Simulation summary

B4As3P (P-43m)
functional: hybrid DFT (HSE06)
remark: doubtful: it includes the strain energy of another functional's geometry
energy of mixing from BP and BAs in the F-43m structure: 11.55 meV/atom

B$_{2}$AsP (P-4m2)
functional: GFN1-xTB (tight binding)
energy of mixing from BP and BAs in the F-43m structure: 14.91 meV/atom